| compound | space group | system | theory | remark | result |
|---|---|---|---|---|---|
| β-Si3N4(0001) with 6.0 NH2 and 6.0 NH per nm² | - | band of the antisymmetric deformation of CH3 bonded to O (6 modes per cell) at the reacting site after the step N-H* + Hf(OMe)4 → N-Hf(OMe)3* + MeOH, 1.5 nm² cell | PBEsol | such values missed their lab check in r2SCAN+rVV10; the product may have lower forms | intensity-weighted harmonic frequency ΣI_iω_i/ΣI_i 1416 cm-1 |
| gaseous MoOCl2 | - | name: dichlorooxomolybdenum | ωB97X-D3(BJ) | - | harmonic wavenumber of normal mode 1 of 6 in order of increasing frequency 104 cm-1; harmonic wavenumber of normal mode 2 of 6 in order of increasing frequency 115 cm-1; harmonic wavenumber of normal mode 3 of 6 in order of increasing frequency 197 cm-1; harmonic wavenumber of normal mode 4 of 6 in order of increasing frequency 398 cm-1; harmonic wavenumber of normal mode 5 of 6 in order of increasing frequency 449 cm-1; harmonic wavenumber of normal mode 6 of 6 in order of increasing frequency 1112 cm-1 |
| clean Ru(0001) | - | band of the rock of CH3 bonded to Ru and Si (mixed with the rock of CH3 bonded to Si; the 3rd highest in wavenumber of 3 such; 3 modes per cell) at the reacting site before the step Cl* + SiMe3* → SiMe3Cl (earlier: SiMe3Cl dissociates at its bond to Cl), 1.0 nm² cell | r2SCAN+rVV10 | such values missed their lab check in r2SCAN+rVV10 | intensity-weighted harmonic frequency ΣI_iω_i/ΣI_i 706 cm-1; ω_harm (D in place of H) 523 cm-1 |
| diamond cubic Si | Fd-3m | C on Si's site next to interstitial Cr, charge 0, Cs symmetry, local vibrational mode: the highest of 2 found about its light atoms | r2SCAN | further local modes may be missing | harmonic wavenumber ν̃ 724 cm-1; vibrational wavenumber in the harmonic approximation using a cell with 64 sites and a single k point 714 cm-1; vibrational frequency in the harmonic approximation with the defect's C labelled as ¹³C rather than ¹²C 700 cm-1; harmonic frequency with one ²⁸Si atom 1.92 Å from the defect's C replaced by ³⁰Si 722 cm-1 |
| α-Al2O3(0001) (hydroxylated, bridging OH: 15.3 nm⁻²) | - | band of the bend of OH bonded to two Al and Hf (mixed with the bend of OH bonded to two Al; the highest in wavenumber of 3 such; one mode per cell) at the reacting site after the step O-H* + Hf(OMe)4 → O-Hf(OMe)3* + MeOH, 1.4 nm² cell | r2SCAN+rVV10 | such values missed their lab check in r2SCAN+rVV10; the product may have lower forms | band position (harmonic approximation) 1001 cm-1; ω_harm (D in place of H) 753 cm-1 |
| 4H-SiC | - | Mg substitutional on Si next to a native C interstitial (Mg_Si–C_i), 4H polytype, charge 0, C1 symmetry, local vibrational mode: the highest of 2, mainly a stretch of C-C | RPBE at r2SCAN's lattice | the structure may be metastable in r2SCAN | harmonic wavenumber ν̃ 1892 cm-1 |
| zinc-blende GaP | No. 216 | N substitutional on P (N_P), charge 0, Td symmetry, local vibrational mode: the only one, 3-fold degenerate | r2SCAN | - | harmonic wavenumber ν̃ 479 cm-1; vibrational wavenumber in the harmonic approximation using a cell with 64 sites and a single k point 486 cm-1; harmonic LVM frequency (defect nitrogen as ¹⁵N instead of ¹⁴N) 464 cm-1 |
| a-SiO2 terminated by OH at an areal density of 4.1 nm⁻² | - | band of the rock of CH3 bonded to Si (the highest in wavenumber of 3 such; 3 modes per cell) at the reacting site after the step O-H* + SiMe3Cl → O-SiMe3* + HCl, 1.5 nm² cell | rev-vdW-DF2 | such values missed their lab check in r2SCAN+rVV10; one small patch, and a learned potential made the glass; the product may have lower forms | intensity-weighted harmonic frequency ΣI_iω_i/ΣI_i 833 cm-1 |
| monoclinic HfO2 | No. 14 | C substitutional on O next to a H interstitial defect (C_O–H_i), charge +1, at a 3-fold site of O, C1 symmetry, local vibrational mode: the highest of 3, mainly a stretch of C-H | HSE06 at r2SCAN's lattice | - | harmonic wavenumber ν̃ 3152 cm-1 |
| monoclinic ZrO2 | - | H interstitial defect (H_i), charge -1, C1 symmetry, local vibrational mode: the 2nd highest of 3 | RPBE at r2SCAN's lattice | - | harmonic wavenumber ν̃ 1323 cm-1 |
| AlN(0001) surface with 75% of the surface Al sites terminated by OH and 25% by H2O | - | band of the wag of OH2 bonded to Al (the higher in wavenumber of 2 such; 2 modes per cell), 1.0 nm² cell | r2SCAN+rVV10 | the slab has an unscreened polarization field; noisy force constants | intensity-weighted harmonic frequency ΣI_iω_i/ΣI_i 1065 cm-1; ω_harm (D in place of H) 793 cm-1 |
| otherwise H-covered Ge(110) | - | gain peak (mostly the Ge-H stretch of GeH bonded to three Ge) in the infrared difference spectrum (after less before, reacting groups only, field normal to the surface, 20 cm-1 line width) of the step SiH3CH3(g) → SiH2CH3* + H* (at two bonded surface atoms (bare Ge and bare Ge)), 1.4 nm² cell | r2SCAN+rVV10 | the product may have lower forms | band position (harmonic approximation) 2038 cm-1 |
| ordered Hf0.5Zr0.5O2 | No. 7 | C substitutional on O next to a C substitutional on O (C_O–C_O), polar orthorhombic phase, Hf and Zr in alternate (001) planes, charge +2, at a 3-fold site of O, C1 symmetry, local vibrational mode: the only one, mainly a stretch of C-C | r2SCAN | its lab check passed, but had no case like this | harmonic wavenumber ν̃ 1897 cm-1; harmonic wavenumber for ¹²C → ¹³C isotopic substitution at both C sites of the defect 1822 cm-1 |
| InGaZnO4 | P2/m | Sn on Ga's site next to interstitial O, Ga and Zn ordered in rows, charge -1, Cs symmetry, local vibrational mode: the highest of 2 found about its light atoms, mainly a stretch of Sn-O | PBEsol at r2SCAN's lattice | its lab check passed, but had no case like this; further local modes may be missing | harmonic wavenumber ν̃ 805 cm-1 |
| sinoite (Si2N2O) | - | F substitutional on O next to a N-on-O antisite defect (F_O–N_O), charge 0, Cs symmetry, local vibrational mode: the 2nd highest of 2, in a phonon gap | RPBE at r2SCAN's lattice | its lab check passed, but had no case like this; may lie within the host's longitudinal optical band | harmonic wavenumber ν̃ 795 cm-1 |
| MgO | Fm-3m | C on O's site, charge -2, Oh symmetry, local vibrational mode: the only one, 3-fold degenerate | RPBE at r2SCAN's lattice | its lab check passed, but had no case like this | harmonic wavenumber ν̃ 782 cm-1 |
| gaseous GeOCl | - | name: chlorooxogermanium | ωB97X-D3(BJ) | - | harmonic wavenumber of normal mode 1 of 3 in order of increasing frequency 156 cm-1; harmonic wavenumber of normal mode 2 of 3 in order of increasing frequency 407 cm-1; harmonic wavenumber of normal mode 3 of 3 in order of increasing frequency 828 cm-1 |
| gaseous SnH2Br⁻ | - | singlet, anion of: bromodihydridotin | ωB97X-D3(BJ) | - | harmonic wavenumber of normal mode 1 of 6 in order of increasing frequency 189 cm-1; harmonic wavenumber of normal mode 2 of 6 in order of increasing frequency 512 cm-1; harmonic wavenumber of normal mode 3 of 6 in order of increasing frequency 549 cm-1; harmonic wavenumber of normal mode 4 of 6 in order of increasing frequency 783 cm-1; harmonic wavenumber of normal mode 5 of 6 in order of increasing frequency 1635 cm-1; harmonic wavenumber of normal mode 6 of 6 in order of increasing frequency 1640 cm-1 |
| gaseous GeOBr2⁻ | - | doublet, anion of: dibromooxogermanium | ωB97X-D3(BJ) | - | harmonic wavenumber of normal mode 1 of 6 in order of increasing frequency 79 cm-1; harmonic wavenumber of normal mode 2 of 6 in order of increasing frequency 157 cm-1; harmonic wavenumber of normal mode 3 of 6 in order of increasing frequency 167 cm-1; harmonic wavenumber of normal mode 4 of 6 in order of increasing frequency 242 cm-1; harmonic wavenumber of normal mode 5 of 6 in order of increasing frequency 250 cm-1; harmonic wavenumber of normal mode 6 of 6 in order of increasing frequency 876 cm-1 |
| ZnO(10-10) (wurtzite, hydroxylated, terminal OH 3.0/nm², bridging OH 3.0/nm², H2O 3.0/nm²) | - | band of the rock of OH2 bonded to Zn (mixed with the wag of OH2 bonded to Zn; bend of OH bonded to three Zn; 4 modes per cell), 1.3 nm² cell | rev-vdW-DF2 | such values missed their lab check in r2SCAN+rVV10 | intensity-weighted harmonic frequency ΣI_iω_i/ΣI_i 1023 cm-1 |
| gaseous Mn(OH)⁺ | - | sextet, cation of: hydroxomanganese | ωB97X-D3(BJ) | - | harmonic wavenumber of normal mode 1 of 3 in order of increasing frequency 238 cm-1; harmonic wavenumber of normal mode 2 of 3 in order of increasing frequency 809 cm-1; harmonic wavenumber of normal mode 3 of 3 in order of increasing frequency 3926 cm-1 |
| bixbyite In2O3 | Ia-3 | C on O's site next to interstitial H, charge +1, C1 symmetry, local vibrational mode: the 4th highest of 6, mainly a stretch of O-C | r2SCAN | its lab check passed, but had no case like this | harmonic wavenumber ν̃ 816 cm-1; vibrational frequency in the harmonic approximation with the defect's C labelled as ¹³C rather than ¹²C 801 cm-1; harmonic wavenumber after ¹⁶O → ¹⁸O isotopic substitution of one oxygen atom 1.49 Å from the defect's carbon 794 cm-1 |
| gaseous SnFCl2 | - | name: dichlorofluorotin | ωB97X-D3(BJ) | - | harmonic wavenumber of normal mode 1 of 6 in order of increasing frequency 99 cm-1; harmonic wavenumber of normal mode 2 of 6 in order of increasing frequency 138 cm-1; harmonic wavenumber of normal mode 3 of 6 in order of increasing frequency 147 cm-1; harmonic wavenumber of normal mode 4 of 6 in order of increasing frequency 372 cm-1; harmonic wavenumber of normal mode 5 of 6 in order of increasing frequency 390 cm-1; harmonic wavenumber of normal mode 6 of 6 in order of increasing frequency 622 cm-1 |
| zinc-blende InP | - | P-on-In antisite defect next to a Si substitutional on In (P_In–Si_In), charge +1, Cs symmetry, local vibrational mode: the 5th highest of 10 found about its light atoms | r2SCAN | the defect has a further local mode, which wasn't calculated; further local modes may be missing | harmonic wavenumber ν̃ 372 cm-1 |
| GaN(0001) surface with 75% of the surface Ga sites terminated by OH and 25% by H2O | - | band of the O-H stretch of hydrogen-bonded OH bonded to Ga (one mode per cell), 1.0 nm² cell | PBEsol | the slab has an unscreened polarization field | band position (harmonic approximation) 3473 cm-1 |